We ran B3LYP on TlNaCdO2 in C2/m and found that its computed smallest direct gap is 2.436 eV.

We ran Stillinger-Weber (force field) on Cd2HgSe3 in Cc (+1.5% biaxial strain parallel to (001), zero out-of-plane strain) and found that its elastic strain energy is 4.830 meV/atom and its average in-plane normal stress (+ tensile, − compressive) is 1.811 GPa.

We ran r2SCAN on AgCa2 in I4/mcm and found that its mean density of states in a window of roughly ±0.2 eV centred on EF is 0.718 states/eV per atom, its ħω_p (directional average) is 4.649 eV, its in-plane Drude plasma frequency is 4.598 eV, its unscreened plasma frequency along c is 4.750 eV, its directionally averaged resistivity–mean free path product is 13.96 10⁻¹⁶ Ω m² and its ρ0λ within the basal plane is 14.00 10⁻¹⁶ Ω m².

When Cu3O in P-31m (at 12 GPa) is calculated with HSE06 (remark: without LO-TO splitting), the highest phonon wavenumber at q = 0 (without LO–TO splitting) is 499 1/cm.